Calculated properties

low-density amorphous structure of InGaZnO4 at 5.24 grams per cubic centimetre, In atom (bonded to 5 O at 2.02 to 2.36 Å), defect-free, melt-quenched sample 4 by HSE06 on r2SCAN geometries (remark: such values missed their lab check, which had only other elements; a learned potential made the glass) -> ¹¹⁵In quadrupole coupling C_Q (eQV_zz/h) 155 MHz
amorphous In2O3, In atom (bonded to 6 O; 2.87 Å from the defect) at an O vacancy holding two H (charge 0; as two H on metals; the missing O was bonded to 4 In; nearest metals In at 2.0 Å, In at 2.2 Å, In at 2.3 Å, In at 2.6 Å and In at 3.7 Å) by LAK on r2SCAN geometries (remark: such values missed their lab check, which had only other elements; a learned potential made the glass) -> ¹¹⁵In quadrupole coupling C_Q (eQV_zz/h) 154 MHz
amorphous In-Ga-Zn oxide (In:Ga:Zn = 3:1:2), In atom (bonded to 5 O; 2.90 Å from the defect) at interstitial H (charge +1; as a hydroxyl; nearest metals Zn at 2.5 Å, Ga at 2.5 Å, In at 2.6 Å, In at 2.8 Å and In at 2.9 Å) by r²SCAN (remark: such values missed their lab check, which had only other elements; a learned potential made the glass) -> ¹¹⁵In quadrupole coupling C_Q (eQV_zz/h) -314 MHz, EFG asymmetry parameter η 0.46
amorphous In-Ga oxide (In:Ga = 3:1), In atom (bonded to 4 O at 2.01 to 2.18 Å), defect-free, quenched sample 2 by LAK on r2SCAN geometries (remark: such values missed their lab check, which had only other elements; a learned potential made the glass) -> ¹¹⁵In quadrupole coupling C_Q (eQV_zz/h) -319 MHz